Computed values

Task: estimate the PBEsol result for Ta4OsFe2Ir in #166 (-2.4% [0001] uniaxial strain).
Answer: average Poisson strain 0.863 %